DFT results

According to DFT-r2SCAN, a Zn atom (bonded to 4 O; 3.07 Å from the defect) at an O vacancy (charge +2; the missing O was bonded to 1 In, 1 Ga and 1 Zn; nearest metals In at 1.8 Å, Zn at 2.1 Å, Ga at 2.5 Å, Zn at 2.8 Å and Zn at 3.1 Å) in low-density a-InGaZnO₄ model with ρ = 5.24 g·cm⁻³ (remark: such values missed their lab check; a learned potential made the glass; includes a lasting rearrangement of the glass; the sign means little, as η is near 1) has a ⁶⁷Zn quadrupole coupling C_Q (eQV_zz/h) of 25.4 MHz and an asymmetry η_Q of the quadrupole coupling tensor of 0.93.